Task: estimate the HSE06 on r2SCAN geometries result for heavily boron-doped 4H-SiC (P6_3mc) with 1.56% carbon-site substitution (7.6×10²⁰ cm⁻³) (periodically repeated neutral dopants, k site coordinated by 4 Si, r2SCAN lattice constants of the pristine host, site symmetry 3m, no SOC) (remark: not checked against measurements; another form is close in energy, and other methods may prefer it; its carriers are neither clearly free nor bound; the valence band edge is ill-defined).
Answer: ΔE on doping, lowest split VBM level (minority spin) -0.172 eV, host VBM character of the lowest VBM-derived minority-spin level 53 %, doping-induced valence-band-edge shift ΔEv for the second-lowest split component (minority spin) 0.475 eV and minority-spin spectral weight of the second-lowest level of the split valence band edge 45 %

Q: What does DFT-r2SCAN give for Ge-substituted 4H-SiC (P63mc, 2.78% of C atoms replaced, dopant density 1.3×10²¹ cm⁻³) (periodically repeated neutral dopants, k site coordinated by 4 Si, r2SCAN lattice constants of the pristine host, site symmetry 3m, no SOC) (remark: not checked against measurements; another form is close in energy, and other methods may prefer it; the valence band edge is ill-defined)?
A: The doping-induced shift of the lowest sublevel of the split valence band edge is -0.236 eV, the spectral weight of the lowest VBM-derived level is 64 %, the valence band edge shift due to doping (second split component from the bottom) is 0.683 eV and the spectral weight carried by the second-lowest component of the split valence band maximum is 32 %.

Task: estimate the TASK on r2SCAN geometries result for InGaZnO4 (R3m) with Hf on 25% of the Zn sites (3.1×10²¹ cm⁻³) (crystal with Ga and Zn in separate layers, periodic array of neutral dopants, at the undoped r2SCAN lattice, no spin-orbit coupling) (remark: not checked against measurements; the valence band edge is ill-defined).
Answer: doping-induced shift of the lowest sublevel of the split valence band edge -2.490 eV, spectral weight of the lowest VBM-derived level 9 %, valence band edge shift due to doping (second split component from the bottom) -1.243 eV, spectral weight carried by the second-lowest component of the split valence band maximum 16 %, shift on doping of the third-lowest level into which the valence band edge splits -1.167 eV and spectral weight of the third-lowest level into which the valence band edge splits 10 %

Q: What does LAK on r2SCAN geometries give for rhombohedral InGaZnO₄ (R3m) with Al substituting for 25% of the Zn (3.1×10²¹ dopants per cm³) (gallium and zinc occupying different crystal layers, neutral dopant superlattice, r2SCAN cell parameters of the undoped host, SOC excluded) (remark: not checked against measurements; the valence band edge is ill-defined)?
A: The doping-induced shift of the lowest sublevel of the split valence band edge is -0.859 eV, the spectral weight of the lowest VBM-derived level is 14 %, the valence band edge shift due to doping (second split component from the bottom) is -0.387 eV and the spectral weight carried by the second-lowest component of the split valence band maximum is 49 %.

Task: estimate the HSE06 on r2SCAN geometries result for heavily gallium-doped 4H-SiC (P6_3mc) with 1.56% silicon-site substitution (7.6×10²⁰ cm⁻³) (neutral dopant in a periodic supercell, hexagonal site with 4 C neighbors, undoped r2SCAN lattice parameters, 3m site symmetry, without SOC) (remark: not checked against measurements; another form is close in energy, and other methods may prefer it).
Answer: doping-induced shift of the lowest sublevel of the split valence band edge -0.315 eV, spectral weight of the lowest VBM-derived level 15 %, valence band edge shift due to doping (second split component from the bottom) 0.143 eV and spectral weight carried by the second-lowest component of the split valence band maximum 84 %

Q: What does DFT-r2SCAN give for ZnO (P63mc) with Hf on 6.25% of the Zn sites (2.6×10²¹ cm⁻³) (periodic array of neutral dopants, at the undoped r2SCAN lattice, no spin-orbit coupling) (remark: not checked against measurements)?
A: The doping-induced shift of the lowest sublevel of the split valence band edge is -0.626 eV, the spectral weight of the lowest VBM-derived level is 10 %, the valence band edge shift due to doping (second split component from the bottom) is 0.042 eV and the spectral weight carried by the second-lowest component of the split valence band maximum is 67 %.

Task: estimate the DFT-r2SCAN result for In-substituted 4H-SiC (P63mc, 2.78% of Si atoms replaced, dopant density 1.3×10²¹ cm⁻³) (neutral dopant in a periodic supercell, hexagonal site with 4 C neighbors, undoped r2SCAN lattice parameters, 3m site symmetry, without SOC) (remark: not checked against measurements; another form is close in energy, and other methods may prefer it; its carriers are neither clearly free nor bound; the valence band edge is ill-defined).
Answer: ΔE on doping, lowest split VBM level (minority spin) -0.214 eV, host VBM character of the lowest VBM-derived minority-spin level 54 %, doping-induced valence-band-edge shift ΔEv for the second-lowest split component (minority spin) 0.387 eV and minority-spin spectral weight of the second-lowest level of the split valence band edge 42 %

Task: estimate the LAK on r2SCAN geometries result for heavily Te-doped GaN (P6₃mc) at a doping level of 9.2×10²⁰ cm⁻³ (2.08% of N replaced) (neutral dopants arranged periodically, fixed undoped r2SCAN cell, without spin-orbit interaction) (remark: not checked against measurements).
Answer: doping-induced shift of the lowest sublevel of the split valence band edge -0.344 eV, spectral weight of the lowest VBM-derived level 14 %, valence band edge shift due to doping (second split component from the bottom) 0.095 eV and spectral weight carried by the second-lowest component of the split valence band maximum 80 %